Simulation summary

Ga5AlP3As3 (Pmm2), +2% uniaxial strain along [001] by PET-OMat-S (machine-learned potential) => strain energy 2.249 meV per atom, tension-positive uniaxial stress 1.649 GPa
orthorhombic BaI2 (Pnma), +4.5% biaxial strain in the (001) plane, other dimensions held by MACE-MPA-0 (machine-learned potential) => strain energy 16.94 meV per atom, mean in-plane stress (negative in compression) 1.226 GPa
Mg3CdZn4O8 (Pm), +2% uniaxial strain along [001] by SevenNet-l3i5 (machine-learned potential) => strain energy 2.265 meV per atom, tension-positive uniaxial stress 2.849 GPa
Fe3PtNi8 (Pmmm), -3% biaxial strain in the (100) plane by GGA-PBEsol (remark: doubtful) => strain energy 21.19 meV per atom
Y2TaNbO8 (C2), +3% uniaxial strain along [010], other dimensions held by PW91 => strain energy 6.777 meV per atom, tension-positive uniaxial stress 5.604 GPa
Zn4S3O (Cm), -2.4% biaxial strain in the (010) plane by PET-OMAD-S (machine-learned potential) => strain energy 8.863 meV per atom, mean in-plane stress (negative in compression) -3.335 GPa
YCd4PO4 (P4/mmm), +2.4% biaxial strain in the (001) plane by CHGNet 0.3.0 (machine-learned potential) => strain energy 10.53 meV per atom, mean in-plane stress (negative in compression) 4.071 GPa
cobalt (Fm-3m), +0.5% uniaxial strain along [111] by SevenNet-l3i5 (machine-learned potential) => strain energy 0.215 meV per atom, tension-positive uniaxial stress 1.272 GPa
calcite-type magnesium carbonate, +3.6% uniaxial strain along [11-20], other dimensions held by PET-OMat-S (machine-learned potential) => strain energy 8.714 meV per atom, tension-positive uniaxial stress 7.482 GPa
W2Mo5N7 (P-6m2), -2.25% biaxial strain in the (0001) plane, other dimensions held by SevenNet-0 (machine-learned potential) => strain energy 26.65 meV per atom, mean in-plane stress (negative in compression) -19.98 GPa
CuAu-I-type Ga2SbAs, +2.25% biaxial strain in the (100) plane by GGA-PBEsol => strain energy 9.800 meV per atom, mean in-plane stress (negative in compression) 2.682 GPa
Fe2CoPd (Cmmm), +1% biaxial strain in the (010) plane by PET-OMat-S (machine-learned potential) => strain energy 0.641 meV per atom, mean in-plane stress (negative in compression) 0.798 GPa
PbSnSeTe (P4/mmm), -3% biaxial strain in the (001) plane, other dimensions held by revTPSS => strain energy 25.41 meV per atom, mean in-plane stress (negative in compression) -4.833 GPa
Zr3W2Si3 (P63/mcm), +1.8% shear strain between [11-20] and [1-100] by PET-OMat-S (machine-learned potential) => strain energy 1.497 meV per atom, shear stress component 1.558 GPa
2H-tungsten diselenide, +2% biaxial strain in the (0001) plane, other dimensions held by r2SCAN+rVV10 => strain energy 11.75 meV per atom, mean in-plane stress (negative in compression) 4.479 GPa
cubic BaTiO3 (Pm-3m), -2.4% uniaxial strain along [110], other dimensions held by GGA-PBE => strain energy 8.002 meV per atom, tension-positive uniaxial stress -8.166 GPa
Ti2W5 (Fmmm), +0.75% uniaxial strain along [001] by EAM (force field) => strain energy 0.871 meV per atom, tension-positive uniaxial stress 2.282 GPa
CuPt-ordered In2SbAs, +2.4% biaxial strain in the (0001) plane by GGA-PBEsol => strain energy 10.33 meV per atom, mean in-plane stress (negative in compression) 2.124 GPa
In3GaN4 (Pm), +1.5% shear strain between [001] and [010] by r2SCAN+D4 => strain energy 0.648 meV per atom, shear stress component 0.956 GPa
TaNb5N6 (Pmm2), +2% uniaxial strain along [100], other dimensions held by MACE-MPA-0 (machine-learned potential) => strain energy 8.663 meV per atom, tension-positive uniaxial stress 12.46 GPa
Zr2TiPdSi4 (Pm), -1.2% biaxial strain in the (001) plane by PET-MAD-S 1.6 (machine-learned potential) => strain energy 3.497 meV per atom, mean in-plane stress (negative in compression) -2.755 GPa
LiInO2 (I41/amd), -3.6% biaxial strain in the (001) plane by PET-MAD-S 1.6 (machine-learned potential) => strain energy 22.28 meV per atom, mean in-plane stress (negative in compression) -9.032 GPa
Pb2SnTiO6 (Fm-3m), -2.25% biaxial strain in the (001) plane, other dimensions held by PET-MAD-S 1.6 (machine-learned potential) => strain energy 18.27 meV per atom, mean in-plane stress (negative in compression) -10.75 GPa
AlMoCo6 (P-6m2), +1.6% biaxial strain in the (11-20) plane by SevenNet-l3i5 (machine-learned potential) => strain energy 5.071 meV per atom, mean in-plane stress (negative in compression) 4.504 GPa